DFT results

Crystal, Symmetry, Case, Method, Work function [eV]
BeGeSb2, "I-42d, No. 122", "(1 1 0) surface plane, 10.3 Å film", PBEsol, 4.67